Calculated properties

r²SCAN-D4/SMD//B3LYP-D4 predicts that the aqueous reaction with reactants Si(OH)$_{2}$(CH$_{3}$)(OSiH$_{3}$) and S(O)$_{2}$(OH)(OOH) and products Si(OH)$_{2}$(OCH$_{3}$)(OSiH$_{3}$) and H$_{2}$SO$_{4}$ (solutes in molecular (undissociated) form, 1 M in pure water, implicit solvation only) (remark: checked against only a few measurements) has a Gibbs free energy of reaction at 25 °C of -338.0 kJ mol⁻¹. PBE0-D3(BJ)/SMD//B3LYP-D4 predicts that the aqueous reaction with reactants CH$_{3}$C(O)OOH and SiF$_{2}$(OH)(CH$_{2}$SiH$_{3}$) and products CH$_{3}$COOH and SiF$_{2}$(OH)(OCH$_{2}$SiH$_{3}$) (solutes in molecular (undissociated) form, 1 M in pure water, implicit solvation only) (remark: checked against only a few measurements) has a Gibbs free energy of reaction at 25 °C of -289.9 kJ mol⁻¹.